First-principles data

B3LYP predicts that Hf3PtS3Se5 [P3m1] has a calculated energy gap of 1.1 eV.
HSE06+D3(BJ) predicts that Hf2TiS5Se [Cm] (+4.5% uniaxial strain along [100], other dimensions held) has a calculated energy gap of 1.1 eV.
hybrid DFT (HSE06) gives rhombohedral rubidium tantalate [R-3, rhombohedral] a calculated energy gap of 6.1 eV.
DFT (PBEsol) predicts that tetragonal hafnium palladium nickel germanide HfPdNi<sub>2</sub>Ge<sub>2</sub> [P4mm, tetragonal] ((001) biaxial strain, ε<sub>∥</sub> = +3%, ε<sub>⊥</sub> = 0) has a calculated energy gap of 0.0 eV.
HSE06+D3(BJ) predicts that trigonal indium bismuth selenide In<sub>2</sub>Bi<sub>2</sub>Se<sub>5</sub> [P-3m1, trigonal] ((0001) biaxial strain, ε<sub>∥</sub> = -4.5%, ε<sub>⊥</sub> = 0) has a calculated energy gap of 0.0 eV.
hybrid DFT (HSE06) gives monoclinic LiSeSbS [Pm, monoclinic] (+1.5% shear, axes [001] and [010]) (remark: doubtful: the k-points may have missed a band edge, or a crossing of bands) a calculated energy gap of 0.2 eV.
HSE06+D3(BJ) predicts that orthorhombic AgHSe [Aem2, orthorhombic] ((100) biaxial strain, ε<sub>∥</sub> = +3%, ε<sub>⊥</sub> = 0) (remark: doubtful: it relaxed to a cell whose proportions differ from the given one's by over 8%) has a calculated energy gap of 2.2 eV.
DD-RSH-CAM gives Be2SnGeP4 [I-4] (-1.5% biaxial strain in the (001) plane) a calculated energy gap of 1.6 eV.
mBEEF gives tetragonal ordered Hf<sub>0.5</sub>Ti<sub>0.5</sub>Au [P4mm, tetragonal] (P = 2.5 GPa) a calculated energy gap of 0.0 eV.
DD-r²SCANH predicts that trigonal indium gallium nitride In<sub>2</sub>GaN<sub>3</sub> [P-3m1, trigonal] (P = 5 GPa) has a calculated energy gap of 1.8 eV.
DFT (PBEsol) gives orthorhombic Co-Ni compound Co<sub>4</sub>Ni [Immm, orthorhombic] (+1.2% (100) biaxial strain) a calculated energy gap of 0.0 eV.
MGGAC predicts that Cu3Au-type TiPt<sub>3</sub> (uniaxially strained by -1% along [111]) has a calculated energy gap of 0.0 eV.
DFT (r2SCAN) gives NbMoCN [R3m] (at 5 GPa) a calculated energy gap of 0.0 eV.
vdW-DF-cx predicts that Cs1 Ir1 S2 [P63/mmc, No. 194] has a calculated energy gap of 1.2 eV.
DD-RSH-CAM predicts that monoclinic KZrNO<sub>5</sub> [C2/c, monoclinic] has a calculated energy gap of 6.2 eV.
hybrid DFT (HSE06) predicts that Ca3Hg2P4 [C2/m] (on the lattice of Ca3Zn2P4) has a calculated energy gap of 0.0 eV.
DFT (r2SCAN) predicts that trigonal Ir-Ga compound Ir<sub>2</sub>Ga<sub>3</sub> [P-3m1, trigonal] has a calculated energy gap of 0.0 eV.
hybrid DFT (HSE06) predicts that monoclinic Cs<sub>4</sub>H<sub>4</sub>Se<sub>3</sub>S [Cm, monoclinic] has a calculated energy gap of 3.8 eV.
hybrid DFT (HSE06) predicts that Ru3TiAl2 [P-3m1] has a calculated energy gap of 0.0 eV.
HSE06+D3(BJ) gives triclinic SeIBr [P1, triclinic] a calculated energy gap of 1.6 eV.
hybrid DFT (HSE06) gives GaSc4N5 [Imm2] a calculated energy gap of 3.7 eV.
DFT (r2SCAN) gives cubic sodium rubidium telluride NaRbTe [F-43m, cubic] a calculated energy gap of 2.4 eV.
evGW0@r²SCAN gives monoclinic Ba<sub>2</sub>CdB<sub>2</sub>O<sub>6</sub> [C2/m, monoclinic] (uniaxially strained by +3% along [010]) a calculated energy gap of 5.6 eV.
r²SCAN+SOC predicts that orthorhombic ordered Cd<sub>0.75</sub>Zn<sub>0.25</sub>Se [Amm2, orthorhombic] has a calculated energy gap of 1.0 eV.
DFT-LDA gives tetragonal Ag-Au compound Ag<sub>9</sub>Au [P4/mmm, tetragonal] a calculated energy gap of 0.0 eV.
HSEsol predicts that BaCaZn2Ge2 [P-3m1] has a calculated energy gap of 0.0 eV.
DFT (PBEsol) predicts that tetragonal silver mercury tin sulfide Ag<sub>2</sub>HgSnS<sub>4</sub> [I-42m, tetragonal] ([001] axis strained by +1%, remaining dimensions unchanged) has a calculated energy gap of 0.0 eV. As measured, unstrained Ag2HgSnS4 (wurtzite-stannite, Pmn21) has a band gap of 1.32 eV.
DFT (r2SCAN) gives cubic Mo-Rh compound Mo<sub>2</sub>Rh [Fd-3m, cubic] a calculated energy gap of 0.0 eV.
HISS predicts that tetragonal V-Mn-Ir compound V<sub>2</sub>MnIr<sub>3</sub> [P4/mmm, tetragonal] has a calculated energy gap of 0.0 eV.
hybrid DFT (HSE06) gives orthorhombic magnesium hafnium oxide Mg<sub>2</sub>HfO<sub>4</sub> [Pbam, orthorhombic] a calculated energy gap of 6.0 eV.
hybrid DFT (HSE06) gives orthorhombic W-Pd compound WPd<sub>3</sub> [Fmmm, orthorhombic] a calculated energy gap of 0.0 eV.
LMBJ predicts that orthorhombic magnesium zinc oxide Mg<sub>2</sub>ZnO<sub>3</sub> [Immm, orthorhombic] ([001] axis strained by +1.6%, remaining dimensions unchanged) has a calculated energy gap of 4.8 eV.